Simulation summary

We ran r2SCAN with HSE06 band edges on the point defect Mo_V in beta-Mg₂V₂O₇ (2i, frac. coords. 0.46 0.15 0.36, growth conditions minimizing the defect's E_form) (remark: further charges may be stable) and found that its ΔE_f(q = +1) with the Fermi energy at the VBM is -2.71 eV and its ΔE_f(q = 0) with the Fermi energy at the VBM is 0.56 eV.
We ran r2SCAN with HSE06 band edges on the point defect Si_N in SrSi₇N₁₀ [No. 7] (lattice site 2a (0.2 0.16 0.33), growth environment most favourable for its incorporation) (remark: further charges may be stable) and found that its ΔE_f(q = +2) with the Fermi energy at the VBM is -0.21 eV.
When the point defect W_Bi in Aurivillius-phase Bi₂W₂O₉ [No. 60] (growth conditions most conducive to defect formation) is calculated with r2SCAN with HSE06 band edges (remark: further charges may be stable), the ΔE_f(q = +3) with the Fermi energy at the VBM is -5.75 eV and the ΔE_f(q = +2) with the Fermi energy at the VBM is -3.03 eV.
When the point defect Cl_O in BaGa(BO₃)F₂ [No. 176] (growth conditions most conducive to defect formation) is calculated with r2SCAN with HSE06 band edges, the ΔE_f(q = +1) with the Fermi energy at the VBM is -1.16 eV.
We ran r2SCAN with HSE06 band edges on the point defect Ni_Bi in Ba₂Bi₂O₅ [No. 14] (growth conditions most conducive to defect formation) and found that its ΔE_f(q = +3) with the Fermi energy at the VBM is -0.15 eV, its ΔE_f(q = +2) with the Fermi energy at the VBM is 0.68 eV and its ΔE_f(q = +1) with the Fermi energy at the VBM is 0.68 eV.
When the point defect V_O in ZnAlON [No. 26] (μ_i fixed by the host's decomposition phases) is calculated with r2SCAN with HSE06 band edges (remark: further charges may be stable), the ΔE_f(q = +2) with the Fermi energy at the VBM is -0.38 eV.
We ran r2SCAN with HSE06 band edges on the point defect Nᵢ in phenacite-type Ge₃N₄ (μ_i fixed by the host's decomposition phases) (remark: further charges may be stable) and found that its ΔE_f(q = +3) with the Fermi energy at the VBM is 1.39 eV.
We ran r2SCAN with HSE06 band edges on As on Ho's site in HoAsO4 [I41/amd] (in the growth that favours it most) (remark: further charges may be stable) and found that its ΔE_f(q = +2) with the Fermi energy at the VBM is -0.31 eV and its ΔE_f(q = +1) with the Fermi energy at the VBM is 0.41 eV.